Computed values

Q: What does HSE06@PBE give for a sheet of Mo2SeS3?
A: The computed minimum direct band gap is 2.298 eV.